{"compound": "Mg6CdIn", "space_group": "P-6m2", "system": "(30-31) surface", "method": "r2SCAN", "surface energy [J/m²]": 0.70}